Q: What does r2SCAN+rVV10//rev-vdW-DF2 give for CH₃CH₂I* → CH₃CHI* + H* on Mo(110) precovered with 1.8 CH₂CHCHCH₂/nm² (slab cell with a surface area of 1.12 nm²) (remark: the same calculation in rev-vdW-DF2 missed its lab check on clean surfaces' barriers; the layer has a lower arrangement that the search missed; the clean surface's value is doubtful; only an estimate, as no saddle converged; a reactant or product has no intact minimum; further bonds break past the saddle)?
A: The transition-state destabilization relative to the clean surface, both energies referenced to the gas (positive = less stable) is 0.08 eV.

Q: What does rev-vdW-DF2 give for SiHI₂(ads) → SiI₂(ads) + H(ads) on Mo₃Si(110) (Si termination, Cl precoverage 4.4 nm⁻²) (slab cell with a surface area of 1.35 nm²) (remark: this method missed its lab check on clean surfaces' barriers; the clean surface's value is doubtful)?
A: The transition-state destabilization relative to the clean surface, both energies referenced to the gas (positive = less stable) is -0.30 eV.

Task: estimate the rev-vdW-DF2 result for the reaction CoCp(CO)2* → Co(CO)2* + (Cp)* on Si-terminated CoSi2(111) precovered with 5.4 CH3 per nm² (slab cell with a surface area of 1.49 nm²) (remark: this method missed its lab check on clean surfaces' barriers; the surface itself rearranges; DFT didn't follow the whole path; the clean surface's value is doubtful).
Answer: transition-state destabilization relative to the clean surface, both energies referenced to the gas (positive = less stable) -0.26 eV

Task: estimate the RPBE//rev-vdW-DF2 result for N₂O* → N₂* + O* on Ru(0001) precovered with 2.9 CH₂CHCH₂/nm² (slab cell with a surface area of 1.02 nm²) (remark: the clean surface's value is doubtful).
Answer: transition-state destabilization relative to the clean surface, both energies referenced to the gas (positive = less stable) 0.03 eV

Task: estimate the rev-vdW-DF2 result for the reaction HF* → F* + H* on Ru/Si-terminated CsCl-type RuSi(110) precovered with 14.4 F per nm² (slab cell with a surface area of 0.97 nm²) (remark: this method missed its lab check on clean surfaces' barriers; the layer has a lower arrangement that the search missed; the surface itself rearranges; counts from the reactant's rearranged layer; the search may have missed a lower arrangement of the layer; may include a further rebuilding of the surface; the layer is metastable; it binds differently on the clean surface).
Answer: transition-state destabilization relative to the clean surface, both energies referenced to the gas (positive = less stable) 0.80 eV

Q: What does rev-vdW-DF2 give for the surface reaction SiH₂Cl₂* → SiH₂Cl* + Cl* on NiSi (111), Ni/Si-terminated, carrying 1.9 EtCp per nm² beforehand (slab cell with a surface area of 1.54 nm²) (remark: this method missed its lab check on clean surfaces' barriers; only an estimate, as no saddle converged; the clean surface's cell may differ in width; the clean surface's value is doubtful; it binds differently on the clean surface)?
A: The transition-state destabilization relative to the clean surface, both energies referenced to the gas (positive = less stable) is -0.36 eV.

Task: estimate the RPBE//rev-vdW-DF2 result for Rh(Me-amd)(CO)₂(ads) → Rh(CH₃NC(CH₃)NCH₂)(CO)₂(ads) + H(ads) on the Rh(111) surface precovered with 10.2 O atoms per nm² (1.57 nm² cell, Me-amd: N,N'-dimethylacetamidinate) (remark: it binds differently on the clean surface).
Answer: transition-state destabilization relative to the clean surface, both energies referenced to the gas (positive = less stable) 1.69 eV

Task: estimate the rev-vdW-DF2 result for HCOOH* → COOH* + H* on Ir(211) precovered with 9.1 CO/nm² (slab cell with a surface area of 1.09 nm²) (remark: this method missed its lab check on clean surfaces' barriers; the clean surface's value is doubtful).
Answer: transition-state destabilization relative to the clean surface, both energies referenced to the gas (positive = less stable) 1.14 eV

Task: estimate the RPBE//rev-vdW-DF2 result for the reaction CuCl* + H* → Cu* + HCl* on Al-terminated θ-CuAl2(001) precovered with 19.2 H per nm² (slab cell with a surface area of 1.46 nm²) (remark: the surface itself rearranges; the layer rearranges into a higher form than its reference, and a lower one may exist; the clean surface's value is doubtful).
Answer: transition-state destabilization relative to the clean surface, both energies referenced to the gas (positive = less stable) 0.97 eV

Q: What does r2SCAN+rVV10//rev-vdW-DF2 give for the reaction SiCl4* → SiCl3* + Cl* on Si-terminated tetragonal MoSi2(112) precovered with 5.6 I per nm² (1.24 nm² cell) (remark: the same calculation in rev-vdW-DF2 missed its lab check on clean surfaces' barriers; the barrier may be too high, as the path starts above the reactants' lowest state; the surface itself rearranges; the layer rearranges into a higher form than its reference, and a lower one may exist; the search may have missed a lower arrangement of the layer; it binds differently on the clean surface)?
A: The transition-state destabilization relative to the clean surface, both energies referenced to the gas (positive = less stable) is 1.57 eV.

Task: estimate the optB88-vdW//rev-vdW-DF2 result for the reaction Ni(CH2CHCH2)(Cp)* → Ni(cyclo[CCHCHCHCH])(CH2CHCH2)* + H* on Ni-terminated δ-Ni2Si(100) (axes b < a < c) precovered with 7.6 H per nm² (1.05 nm² cell) (remark: the same calculation in rev-vdW-DF2 missed its lab check on clean surfaces' barriers; the layer rearranges into a higher form than its reference, and a lower one may exist; DFT didn't follow the whole path; it binds differently on the clean surface).
Answer: transition-state destabilization relative to the clean surface, both energies referenced to the gas (positive = less stable) 1.13 eV

Q: What does RPBE//rev-vdW-DF2 give for the reaction SiH2I2* → SiHI2* + H* on Si-terminated IrSi(011) (axes b < a < c) precovered with 4.4 PF3 per nm² (1.57 nm² cell) (remark: the barrier may be too low, as DFT didn't follow the whole path; it binds differently on the clean surface)?
A: The transition-state destabilization relative to the clean surface, both energies referenced to the gas (positive = less stable) is 2.41 eV.

Q: What does RPBE//rev-vdW-DF2 give for the reaction Pt(CH2CHCH2)2* → Pt(CH2CHCH2)(CH2CHCH)* + H* on Si-terminated PtSi(011) (axes b < a < c) precovered with 3.8 N(CH3)2 per nm² (slab cell with a surface area of 1.58 nm²) (remark: it binds differently on the clean surface)?
A: The transition-state destabilization relative to the clean surface, both energies referenced to the gas (positive = less stable) is 4.25 eV.

Task: estimate the RPBE//rev-vdW-DF2 result for NbCl₅(ads) → NbCl₄(ads) + Cl(ads) on NbSi₂(101̄2) (Si termination, Nb precoverage 16.9 nm⁻²) (slab cell with a surface area of 1.53 nm²) (remark: the surface itself rearranges; counts from the reactant's rearranged layer; the top may be too high, as its layer is in a higher form than the reactant's; the layer is metastable; only an estimate, as no saddle converged; the clean surface's value is doubtful).
Answer: transition-state destabilization relative to the clean surface, both energies referenced to the gas (positive = less stable) -4.06 eV

Task: estimate the r2SCAN+rVV10//rev-vdW-DF2 result for SiH₃CH₃(ads) → SiH₂CH₃(ads) + H(ads) on NiSi₂(111) (Si termination, Cl precoverage 9.5 nm⁻²) (slab cell with a surface area of 1.15 nm²) (remark: the same calculation in rev-vdW-DF2 missed its lab check on clean surfaces' barriers; the surface itself rearranges; the layer rearranges into a higher form than its reference, and a lower one may exist; it binds differently on the clean surface).
Answer: transition-state destabilization relative to the clean surface, both energies referenced to the gas (positive = less stable) 1.14 eV

Q: What does optB88-vdW//rev-vdW-DF2 give for RuF₅(ads) → RuF₄(ads) + F(ads) on RuAl(100) (Al termination, H precoverage 14.9 nm⁻²) (slab cell with a surface area of 1.07 nm²) (remark: the same calculation in rev-vdW-DF2 missed its lab check on clean surfaces' barriers; the layer rearranges into a higher form than its reference, and a lower one may exist; the clean surface's value is doubtful)?
A: The transition-state destabilization relative to the clean surface, both energies referenced to the gas (positive = less stable) is -0.07 eV.